Calculated properties

hcp Ru Σ7 (21-30)[0001] symmetrical tilt grain boundary with Ta impurity, solute on the roomiest Ru site, 0.61 nm² of boundary per solute atom / r²SCAN (remark: this method missed its lab check) / E_seg relative to a substitutional site in bulk Ru (negative if bound): -1.02 eV